{"formula": "Pt", "sg": "Fm-3m", "case": "free-standing 2.94 nm thick (100) film, 15 atomic layers, 300 K, current along [011]", "xc": "PBEsol + non-self-consistent spin-orbit coupling", "remark": "not checked against measurements", "ballistic conductance per unit width [G₀/nm]": 52.3, "area-normalized ballistic conductance [×10¹⁵ S/m²]": 1.38, "specific ballistic conductance (G/A) divided by its bulk value": 0.782, "conductivity relative to bulk at the same constant relaxation time": 0.604}
{"formula": "PtSi", "sg": "Pnma", "case": "free-standing (010) slab, 0.9 nm thick,, 5-layer slab at 300 K, current in the [001] direction", "xc": "PBEsol + non-self-consistent spin-orbit coupling on rescaled r2SCAN geometries", "remark": "not checked against measurements", "ballistic conductance per unit width [G₀/nm]": 2.97, "area-normalized ballistic conductance [×10¹⁵ S/m²]": 0.256, "specific ballistic conductance (G/A) divided by its bulk value": 0.657, "conductivity relative to bulk at the same constant relaxation time": 0.326}